PBE run on ordered Zr0.25Ti0.75Co [#123] finished: volume per atom = 14.0 Å^3/atom
EAM (force field) run on MoFe2Al [#139] (remark: doubtful) finished: volume per atom = 13.7 Å^3/atom